First-principles data

Formula & Symmetry & Method & Remark & E_form [eV atom⁻¹] \\
\hline
Al1 As8 Ga4 Sc3 & Pm, #6 & HSE & - & -0.65 \\
ordered NbAs0.5P0.5 & Cm, #8 & GGA-PBEsol & - & -0.92 \\
As1 Ga6 P5 & P31m, #157 & PET-MAD-S 1.6+D3(BJ) (machine-learned potential) & - & -0.49 \\
LaRh4Sn6 & I-42m & r2SCAN+SOC & doubtful: it includes the strain energy of another functional's geometry & -0.63 \\
Ba2Ag6In & P-3m1 & mBEEF & doubtful: it includes the strain energy of another functional's geometry & -0.26 \\
Co2 In1 Nb2 & P4/mbm, #127 & r2SCAN+rVV10 & - & -0.08 \\
Ag5 Cu1 Sn6 & R-3, #148 & GGA-PBEsol & - & -0.01 \\
Ir3 Pt1 Si4 Sr4 & I-42m, #121 & r²SCAN & - & -0.83 \\
Al5 Pd1 Rh4 & P4/mmm, #123 & r²SCAN & - & -1.10 \\
Fe3 In1 & P63/mmc, #194 & MACE-MPA-0 (machine-learned potential) & - & 0.15 \\
ordered IrIn0.2Al0.8 & P4/mmm, #123 & GGA-PBEsol & - & -0.76 \\
YScSi & I4/mmm & HSE & doubtful: it includes the strain energy of another functional's geometry & -0.76 \\
Ag4 Cu1 S2 & R-3m, #166 & PET-OMat-S (machine-learned potential) & - & 0.00 \\
Rb2PbCd2Se4 & C2/m & r²SCAN & - & -0.98 \\
Ca2 Mg1 Sr2 & I4/mmm, #139 & MACE-MPA-0 (machine-learned potential) & - & -0.01 \\
Sc3Pt2Ga3 & P-62m & r²SCAN & - & -0.97 \\